Computed values

| crystal | symmetry | case | method | remark | result |
|---|---|---|---|---|---|
| HfO2 | Pca21 | F on O's site next to Sc on Hf's site, in its lowest form at each charge | DD-r2SCAN | not checked against measurements | charge-state -2 relaxation volume, Fermi level pinned to the valence band edge 5.2 Å3; relaxation volume in charge state -2 with the Fermi level at the conduction band minimum 1.6 Å3; linear strain dependence of the formation energy under in-plane biaxial tension on (001), defect charge -2, Fermi level pinned at the valence band edge 12 meV/%; strain derivative of the defect formation energy under uniaxial tension along [100], charge state -2, Fermi level at the VBM 41 meV/% |
| reaction 2 Ti(N(CH3)2)2Cl2(g) + 4 SiH2I2(g) → TiSi2(s) + TiCl4(g) + 2 SiI4(g) + 4 CH3NCH2(g) + 6 H2(g) | - | - | CCSD(T) with measured sublimation enthalpies and rev-vdW-DF2's formation energy of the solid | - | ΔHr at 298 K 4.86 eV |
| the reaction HCHO* → HCO* + H* on Rh(100) | - | - | harmonic transition-state theory on RPBE//rev-vdW-DF2 | - | log10(k1/s⁻¹), forward step, T = 200 °C 12.6; log10(k1/s⁻¹), forward step, T = 300 °C 12.7; log10(k1/s⁻¹), forward step, T = 400 °C 12.8; base-10 logarithm of the per-site reverse rate constant in s⁻¹ at 300 °C and unit coverages 6.8; log₁₀ of the surface reaction probability per collision from the gas phase at 300 °C -0.1 |
| α-Al2O3 | - | complex formed by an yttrium substitutional on aluminum and a zirconium substitutional on aluminum (Y_Al–Zr_Al), in its lowest form at each charge | HSE06 | the supercell may bias an open shell's anisotropy; not checked against measurements | strain derivative of the formation energy in charge state 0 under tensile biaxial strain in the (001) plane -802 meV/%; strain coefficient of the formation energy for uniaxial stress along [100], tension positive, charge state q = 0 -281 meV/% |
| substitutional Cl at the O site in a-InGaZnO with In:Ga:Zn = 5:1:6 | - | mean over sites | HSE06 (relaxed in HSE06) | a learned potential made the glass; not checked against measurements; some of the neutral vacancies are shallow in r2SCAN, and may ionise in a larger cell | Fermi level, counted upwards from the conduction band minimum, at which the ion takes two electrons and parts into a neutral O vacancy and a distant ion (charge +1) 0.58 eV |
| pristine (10-10) face of AlN | - | ordered monolayer of the thiol C12H10S (R-SH → RS* + H*, R = biphenyl-4-yl, H* on a surface anion) | optB88-vdW on rev-vdW-DF2 geometries | this kind of calculation missed its lab check | SAM packing density with the lowest energy per adsorbate (2.59 vs 3.24 vs 4.32) 3.24 molecules/nm² |
| amorphous Ga-Zn mixed oxide with a molar Ga-to-Zn ratio of 2:1 | - | Ga atom (neighbours O at 1.84, 1.84, 1.90 and 2.00 Å; nearest metal Zn at 2.80 Å; 2.71 Å from the defect) at an O vacancy (charge +1; the missing O was bonded to 2 Ga and 1 Zn; nearest metals Ga at 1.9 Å, Zn at 2.2 Å, Ga at 2.7 Å, Ga at 3.1 Å and Ga at 3.3 Å) | r²SCAN | not checked against measurements; a learned potential made the glass; this method's Ga and In couplings were 30 to 70% too small in two measured radicals; the isotropic part lacks core polarization; this form is never the stable one in HSE06 | a_iso for ⁶⁹Ga 46.1 MHz; smallest-magnitude principal component of the ⁶⁹Ga HFC tensor 45.8 MHz; principal ⁶⁹Ga HFCC (middle in magnitude) 46.2 MHz; ⁶⁹Ga hyperfine coupling Azz (largest-magnitude principal value) 46.5 MHz |
| protonolysis reaction RuF5 + (CH3)3CNH2 → Ru((CH3)3CNH)F4 + HF in the gas phase | - | - | transition-state theory with Eckart tunneling on ωB97M-V//ωB97X-D3(BJ) | this method missed its lab check on rates; in ωB97M-V at 300 °C it's limited by collisions, so only an upper bound; needs a change of spin, so may be far slower; overstated, as the saddle lies below the reactants | log10 P_rxn per collision at 100 °C, quartet path, k∞ limit 0.0; log10 P_rxn per collision at 200 °C, quartet path, k∞ limit 0.0; log10 P_rxn per collision at 300 °C, quartet path, k∞ limit 0.0; log10 P_rxn per collision at 400 °C, quartet path, k∞ limit 0.0 |
| H2O2 adsorbed on Ir(111) precovered with 2.9 PF3 per nm² | - | 1.03 nm² cell | r2SCAN+rVV10//rev-vdW-DF2 | the same calculation in rev-vdW-DF2 missed its lab check on clean surfaces | adsorption energy E_ads (negative = bound) -0.86 eV; change in adsorbate binding energy from the clean surface (positive = weakened, negative = strengthened) -0.02 eV |
| the aqueous cleavage of the Sc-O bond of ScF2(H2O)-OSc(OH)2(H2O) (a cluster model of Sc2O3) by acid hydrolysis with H3O⁺ | - | 3 further explicit waters, etchant at 1 mol/L, hydrolysis | ωB97M-V/SMD//B3LYP-D4 | this method missed its lab check; the change with temperature is unreliable; the metal has fewer neighbors than in many solids, so may react far more easily than its film; the metal may hold too few waters; ωB97M-V's barriers on metals are below measured ones; forms with a further bridge, which can be much lower, were left out | Gibbs energy of activation at 80 °C taken as the largest increase from the reactants or any preceding minimum 51.1 kJ/mol; log10 of the Eyring rate constant per bond (s⁻¹) at 80 °C and 1 M etchant 5.3; Gibbs energy of activation at 160 °C taken as the largest increase from the reactants or any preceding minimum 52.3 kJ/mol; log10 of the Eyring rate constant per bond (s⁻¹) at 160 °C and 1 M etchant 6.6 |
| β-Si3N4 | P6_3/m, hexagonal | complex formed by a hafnium substitutional on silicon and an oxygen interstitial (Hf_Si–O_i), charge -1, spin 1/2, about C1 symmetry, nucleus: N with 2 Si at 1.70 to 1.78 Å and 1 Hf at 2.08 Å, 2.06 Å from the atom with the most spin | DD-PBE0 on HSE06 geometries | this charge is never the stable one | isotropic ¹⁴N hfcc 14.5 MHz; ¹⁴N anisotropic hyperfine constant b (A∥ = a + 2b) 25.7 MHz; quadrupolar coupling constant CQ for nitrogen-14 1.88 MHz; spin-up minus spin-down electron count in the atom's Voronoi cell 0.467 electrons |
| GaN | - | complex formed by a fluorine substitutional on nitrogen and a hydrogen interstitial (F_N–H_i), net spin 0 μB at charge +3 and 1 μB at charge +2 | HISS | one charge is never the lowest (negative U); the pair isn't bound at some charges | ΔQ (+3/+2) 3.51 amu^½ Å; maximum displacement of any atom between the q = +3 and q = +2 geometries 0.67 Å |
| V2AlC | P6_3/mmc, hexagonal | vacancy-mediated migration of rhodium, on Al's site, paired with a vacancy of Al | r²SCAN | - | local magnetic moment on Rh in the transition state 0 μB; relaxation volume at the saddle point -0.2 Å3; minimum Rh-V distance at the transition state 2.41 Å; minimum Rh-Al distance at the transition state 2.44 Å |
| Cu(hfac)(vtms) adsorbed on Al-terminated θ-CuAl2(001) precovered with 13.7 H per nm² | - | 1.83 nm² cell, hfac: hexafluoroacetylacetonate, vtms: vinyltrimethylsilane, SiC5H12 | rev-vdW-DF2 | the surface itself rearranges; the layer rearranges into a higher form than its reference, and a lower one may exist; it may split as it lands; may include a further rebuilding of the surface | shortest interfacial Cu–Al bond, adsorbate Cu to surface Al 2.53 Å; shortest interfacial O–Al bond, adsorbate O to surface Al 1.82 Å; shortest interfacial C–Al bond, adsorbate C to surface Al 2.08 Å; length of the longest Cu-C bond within the adsorbed species 2.15 Å; longest carbon-carbon bond length in the adsorbate 1.53 Å; length of the longest C-Si bond within the adsorbed species 1.90 Å |
| Ru(0001), with a quarter layer of O in hcp hollows (2×2) | - | F atom (in F5W; bonded to W; F-W 1.83 Å; one of 2 alike) of the adsorbed product of the step WF6 → WF5* + F*, coverage 0.99 per nm² | r2SCAN ΔSCF on r2SCAN+rVV10 geometries | its lab check passed, but had no case like this; the product may have lower forms | BE(F 1s) relative to the Fermi edge with single-line experimental calibration 684.88 eV |
| W substituting for Al at the Σ3 (112)[1-10] symmetric tilt grain boundary in L1_2 Al3Sc | - | one solute atom per 1.64 nm² | GGA-PBEsol | not checked against measurements; the cut leaves faces that lie above the crystal's plain ones | ΔW_sep per solute atom (Rice-Wang), solute at the most stable site of either fracture surface, negative for embrittlement 0.40 eV |